Calculations on an In atom (bonded to 5 O; 3.86 Å from the defect) at an O vacancy holding one H (charge -1; as H on metal; the missing O was bonded to 3 In; nearest metals In at 2.1 Å, In at 2.4 Å, In at 2.5 Å, In at 3.2 Å and In at 3.6 Å) in In$_{2}$O$_{3}$ in the amorphous phase with LAK on r2SCAN geometries (remark: such values missed their lab check, which had only other elements; a learned potential made the glass; it may ionize in a larger cell; metals trap two of the electrons, and in HSE06 such forms are almost never as stable as charge +1; includes a lasting rearrangement of the glass; the sign means little, as η is near 1) yield a quadrupole coupling C_Q of ¹¹⁵In of -131 MHz.